At the hybrid DFT (HSE06) level, O vacancy with 2 added H atoms near the amorphous SiO₂/amorphous InGaZnO₄ interface (6.4 Å from interface 1 on the amorphous InGaZnO₄ side) (remark: one site in one model; a nearby site is lower; a lower state of another sort isn't counted; a lower structure may be missing; the passivant doesn't stay bonded at the defect; includes a wider rearrangement of the stack; an unsure charge correction; its depth differs with its charge; not checked against measurements) shows a binding energy relative to 2 separated H interstitials 6.0 Å deep in amorphous InGaZnO₄ (positive for binding), with the Fermi level at the a-InGaZnO₄ VBM of 0.27 eV, a binding energy (positive if bound) relative to 2 separate atoms of interstitial H 6.0 Å into the amorphous InGaZnO₄, Fermi level at mid-gap of amorphous InGaZnO₄ of 0.27 eV and an interstitial-H binding energy (positive if bound) relative to 2 separate H_i 6.0 Å into amorphous InGaZnO₄, Fermi energy at the a-InGaZnO₄ CBM of 0.27 eV.